Computed values

Formula  Space group  Case  Method  Remark  Result
cubic Si (elemental silicon)  Fd-3m, #227  substitutional Cd on the Si site at the 90° Shockley partial dislocation, Burgers vector 1/6⟨112⟩, line along ⟨110⟩, glide plane (111), core structure: glide set, with the double-period reconstruction, one defect per 15.4 Å of line  HSE06 on r2SCAN geometries  the same calculation in r2SCAN missed its lab check  segregation energy from the bulk (charge state -1) to the dislocation core (charge state 0), Fermi level at mid-gap, sign chosen so that positive means attraction 1.11 eV; defect–dislocation interaction energy at defect charge q = 0, with attraction counted as positive 1.21 eV; defect–dislocation interaction energy at defect charge q = -1, with attraction counted as positive 0.98 eV; defect–dislocation interaction energy at defect charge q = -2, with attraction counted as positive 0.98 eV
(0001) face of bare cobalt  -  ordered monolayer of the thiol C6H5F9S (R-SH → RS* + ½ H2, R = 1H,1H,2H,2H-perfluorohexyl), 2-molecule cell, 3.81 molecules/nm²  rev-vdW-DF2  -  tail gauche bond count 0 per cell; mean number of adsorbate–substrate bonds 3 per molecule; average adsorbate–substrate bond length d(S–Co) 2.37 Å
clean wurtzite ZnO(10-10)  -  N atom (in C4H13N2Si; bonded to 2 C and Si) of the adsorbed product of the step SiH(NMe2)3 → SiH(NMe2)2* + NMe2*, θ = 0.75 nm⁻²  r2SCAN ΔSCF on r2SCAN+rVV10 geometries  not checked against measurements; the product may have lower forms  N 1s BE shift relative to N coordinated to 2 C and one Si in tris(dimethylamino)silane (TDMAS) vapor 0.79 eV; N 1s core-electron binding-energy shift excluding final-state relaxation, relative to N coordinated by 2 C and Si in gas-phase SiH(NMe₂)₃ 1.86 eV; screening part of the nitrogen 1s chemical shift, ref. N bound to 2 C and Si in gaseous 3DMAS -1.07 eV
amorphous In-Ga-Zn oxide (In:Ga:Zn = 1:1:4)  -  O atom (of a hydroxyl; neighbours Zn at 2.03 Å (which has 4 O), Zn at 2.04 Å (4 O), Zn at 2.14 Å (4 O); H at 0.985 Å; 0.98 Å from the defect) at interstitial H (charge -1; as a hydroxyl; nearest metals Zn at 2.5 Å, Zn at 2.5 Å, Zn at 2.5 Å, Zn at 2.8 Å and Ga at 3.2 Å)  LAK ΔSCF on r2SCAN geometries  a learned potential made the glass; it may ionize in a larger cell; metals trap two of the electrons, and in HSE06 such forms are almost never as stable as charge +1; without the cell's charged background, about 0.2 eV higher per unit of positive charge  O 1s BE shift vs. mean O BE of the defect-free film 1.72 eV
single rhodium atom on the (0001) face of zinc  -  -  RPBE  the same calculation in r2SCAN+rVV10 missed its lab check on barriers; the adatom is partly embedded, or the surface buckles under it  ΔE_hop, easy direction 0.476 eV
amorphous In-Ga oxide (In:Ga = 1:5)  -  Ga atom (bonded to 4 O; 3.62 Å from the defect) at interstitial H (charge -1; as a hydroxyl; nearest metals Ga at 2.5 Å, Ga at 2.6 Å, Ga at 2.8 Å, Ga at 3.0 Å and Ga at 3.2 Å)  HSE06 on r2SCAN geometries  such values missed their lab check; a learned potential made the glass; metals trap two of the electrons, and in HSE06 such forms are almost never as stable as charge +1; includes a lasting rearrangement of the glass  ⁷¹Ga quadrupole coupling constant (C_Q) -20.3 MHz
amorphous SiO2 with 1.4 free OH groups per square nanometre  -  reaction Si(acnac)* + Hacnac(g) → Si(acnac)2* + H* (on O) (acnac = 4-iminopent-2-en-2-olate) at a top Si atom (originally bonded to 4 O), in-plane supercell area: 1.45 nm2  ωB97M-V//r2SCAN+rVV10  not checked against measurements; a state may be metastable; another Si also takes a fifth neighbour, which the equation doesn't show; one patch of a glass that a learned potential made; the site is in a strained three-membered ring; the surface is metastable, as it has a lower form  reaction energy ΔE for taking up the ligand -0.59 eV
V_O + 2 F near the a-HfO2/a-SiO2 interface  -  distance from interface 1 into the amorphous HfO2: 5.5 Å  HISS  one site in one model; shallow levels aren't counted  most stable charge state over the full E_F range of the a-HfO2 bandgap 0.00 e
amorphous InGaZnO4 with 6.9 OH per nm²  -  Si atom (in C2H7NSi; bonded to H and N, and to 2 O of the surface) of the adsorbed product of the step O-H* + O-SiH(NMe2)2* → (O)2SiH(NMe2)* + HNMe2 (earlier: SiH(NMe2)3 binds at O-H and loses NMe2 as HNMe2), coverage 0.86 per nm²  r2SCAN on r2SCAN+rVV10 geometries  one small patch, and a learned potential made the glass; the surface is metastable, as it has a lower form; the product may have lower forms  ground-state Bader charge of Si 3.04 e; Bader charge of Si with the core hole (hole charge included) 2.91 e; adsorbate Bader electron gain in the core-hole state (overstates charge transfer) 0.45
antimony cluster (n = 5) on a bare GaAs(110) substrate  -  most stable cluster geometry obtained, surface reaction not included  r2SCAN+rVV10  this method missed its lab check  per-atom dissociation energy of the supported cluster into isolated adatoms 0.84 eV; reaction energy for cluster(N) → cluster(N−1) + isolated adatom, all adsorbed 0.60 eV; per-atom atomization energy of the supported cluster, to free atoms and the bare surface 2.75 eV; binding energy relative to separate adsorbed clusters of 3 and 2 atoms (positive if bound) 1.48 eV
non-crystalline In–Ga–Zn oxide with [In]:[Ga]:[Zn] = 2:1:3  -  O atom (bonded to 1 In, 1 Ga and 1 Zn; 3.35 Å from the defect) at an O vacancy holding one H (charge +1; as H on metal; the missing O was bonded to 1 In and 2 Zn; nearest metals Zn at 1.8 Å, In at 2.0 Å, Zn at 2.6 Å, Zn at 3.4 Å and Zn at 3.4 Å)  DFT (r2SCAN)  such values missed their lab check; a learned potential made the glass  electric quadrupole coupling constant C_Q of the O-17 nucleus 4.28 MHz; asymmetry parameter η of the electric field gradient tensor 0.62
beta-trisilicon tetranitride  -  phosphorus-for-silicon substitution paired with a germanium-for-silicon substitution, net spin moment: 1 μB for charge 0, 0 μB for charge -1, metastable defect configuration for charge -1  DFT (r2SCAN)  one charge is never the lowest (negative U); such energies were too low in their lab check  vertical absorption energy for exciting an electron from the defect at charge -1 to the conduction band 2.99 eV; vertical transition energy for radiative hole capture, initial charge state -1 2.00 eV; vertical photoionization energy for hole emission from charge state 0 4.95 eV
clean TiN(100) slab  -  C atom (in C6H5CoO; bonded to O and Co, and to Ti of the surface) of the adsorbed product of the step CoCp(CO)2 → Co(C5H5)(CO)* + CO*, θ = 0.86 nm⁻²  PBEsol ΔSCF on r2SCAN+rVV10 geometries  its lab check passed, but had no case like this; the product may have lower forms  BE(C 1s) relative to the Fermi edge with single-line experimental calibration 285.53 eV
one Re atom on free-standing monolayer 1H-MoS2 with Re in place of one Mo  -  -  r2SCAN+rVV10  this method missed its lab check  saddle-point energy for passing through, measured from the free-atom limit -1.05 eV; saddle-point energy for Re permeation through the sheet, relative to bulk Re 6.91 eV; energy at the through-sheet saddle point with respect to an adatom on the defect-free sheet 0.64 eV
amorphous HfO2 (6.7 F nm⁻²)  -  ligand transfer F* + AlCl3 → Cl* + AlFCl2, which hands Cl to a top Hf atom (originally bonded to 5 F and 1 O), in-plane supercell area: 1.19 nm2  ωB97M-V//r2SCAN+rVV10  not checked against measurements; one patch of a glass that a learned potential made; the surface is metastable, as it has a lower form  adsorption energy of the reactant in the initial state, negative when bound -2.29 eV; reaction energy from the separated reactants to the separated products 0.00 eV; energy of the adsorbed products relative to the separated reactants, before desorption -2.01 eV; E_des of the gaseous product 2.00 eV
hydroxylated (1-102)-oriented α-Al2O3 slab with 4.1 singly coordinated and 4.1 bridging OH groups per nm²  -  surface O atom (bonded to H and 3 Al; donating an H bond to O; 1.4 Å below the adsorbate-free surface's top heavy atom) beside reacted acetylacetone (enol) (split into C5H7O2 (on Al) and H (on O)), θ = 0.82 nm⁻²  r2SCAN ΔSCF on r2SCAN+rVV10 geometries  other products may be lower  O 1s binding energy (referenced to the vacuum level of the adsorbate-free surface, calibrated to one measured line) 537.15 eV; ΔBE(O 1s) vs. the substrate peak 1.33 eV; initial-state term of ΔE_B(O 1s) relative to the substrate line 0.90 eV; core-hole screening contribution to the O 1s BE shift relative to the substrate signal 0.43 eV
orthorhombic P (elemental phosphorus)  Cmce, #64  cleavage fracture on (001) planes, A17 structure, setting a < c < b, interplanar spacing at the cut 0.76 Å  r2SCAN+rVV10  on a k-mesh that may miss the band edges  computed energy gap E_g after rigid separation to a large distance 0.00 eV
reaction Hf(N(CH3)2)4(g) + 2 SiH4(g) → HfSi2(s) + 4 CH3NCH2(g) + 6 H2(g)  -  -  r2SCAN+rVV10//rev-vdW-DF2  this method missed its lab check, putting depositions too far uphill  ΔE_el for the reaction 5.22 eV; ΔG at 200 °C with each gas at 1 bar 0.19 eV; ΔG at 300 °C with each gas at 1 bar -0.70 eV; ΔG at 400 °C with each gas at 1 bar -1.60 eV
cubic CoAl (cobalt monoaluminide)  Pm-3m, #221  site-exchange disorder, Bragg–Williams order parameter 0.75, with 1 for perfect order and 0 for complete disorder, initialized ferromagnetically  DFT-PBEsol  from only two cells  average local moment magnitude 0.24 μB; max. abs. site magnetic moment 1.74 μB
AlAs (F-43m) at 6.25% C occupancy of the As site (1.4×10²¹ C atoms per cm³)  -  periodically doped with neutral impurities, r2SCAN cell parameters from before doping, excluding SOC  DFT (r2SCAN)  not checked against measurements  scattering potential of the dopant for valence band holes (product of cell volume and r.m.s. matrix element, wave vector change 0.78 Å⁻¹, 0.18 eV from the band edge) 62 eV Å³
cubic NiSi2 (nickel disilicide)  Fm-3m, #225  iridium-for-nickel substitution  RPBE on r2SCAN geometries  not checked against measurements  dissolution energy of Ir with elemental bulk Ir and Ni as reference states -0.70 eV
bare (111)-oriented bixbyite In2O3 surface  -  etch step Cl2(g) → Cl (on 1 In and 1 O) + Cl (on 2 In), with the surface's In-O parted (Cl2 breaking its Cl-Cl bond), lateral cell size: 1.78 nm²  r2SCAN+rVV10  -  ZPE(TS) − ZPE(adsorbed reactant) 0.00 eV; ΔZPE (separated reactants → TS) 0.02 eV; ΔZPE for reactant adsorption 0.02 eV; ΔZPE of reaction, from isolated reactants to product 0.03 eV
the gas-phase ion-pair formation e⁻ + Nb(iPr)F4 → NbF4⁻ + iPr⁺ + e⁻  -  -  r2SCAN-D4//ωB97X-D3(BJ)  not checked against measurements  reaction threshold energy from thermochemistry at 0 K 8.18 eV
CH2N* dissociation to HCN* + H* over N-precovered (8.2 nm⁻²), Al-terminated θ-CuAl2(001)  -  periodic surface cell of 1.46 square nanometres  rev-vdW-DF2  the layer has a lower arrangement that the search missed; the surface itself rearranges; the layer rearranges into a higher form than its reference, and a lower one may exist; the search may have missed a lower arrangement of the layer; may include a further rebuilding of the surface  TS C···H distance (bond cleavage) 1.58 Å; rigid-slab imaginary frequency at the first-order saddle point, given as a positive number 903 cm⁻¹; transition-state net Bader charge of the adsorbate -2.28 e; ZPE correction to the forward barrier -0.16 eV